[PBEsol] Na2CdZnP2 (#187): heat of formation = -0.30 eV atom⁻¹
[r2SCAN] TiRuPtAl (F-43m): heat of formation = -0.94 eV atom⁻¹
[PBEsol] zeta-Ti4N3: heat of formation = -1.74 eV atom⁻¹
[LDA] ZnAl2Se4 (#121): heat of formation = -0.81 eV atom⁻¹
[LDA] Sc4Ru (#87) (remark: doubtful: it includes the strain energy of another functional's geometry): heat of formation = -0.25 eV atom⁻¹
[LDA] CaRuPtSi2 (#119): heat of formation = -0.93 eV atom⁻¹
[PET-OMAD-S (machine-learned potential)] Ba2Ru4Ge2AsP (#38): heat of formation = -0.63 eV atom⁻¹
[PBEsol] Mg4BeSe2Te3 (#44): heat of formation = -0.85 eV atom⁻¹
[PBEsol] NaSr2TlCl6 (#146): heat of formation = -2.07 eV atom⁻¹
[HSE06] InPdAu6 (#139): heat of formation = -0.19 eV atom⁻¹
[r2SCAN+SOC] PtAg3 (#12): heat of formation = -0.01 eV atom⁻¹
[HSE06] MgBi2HfO6 (#146): heat of formation = -2.16 eV atom⁻¹
[r2SCAN] Mg2YAg (F-43m): heat of formation = -0.20 eV atom⁻¹
[MS-PBEl] TeSe2 (R-3m) (remark: doubtful: it includes the strain energy of another functional's geometry): heat of formation = 0.04 eV atom⁻¹
[PBEsol] ZnIn2Se4 (#227): heat of formation = -0.53 eV atom⁻¹
[HSE06] CsKSbH (#156): heat of formation = -0.33 eV atom⁻¹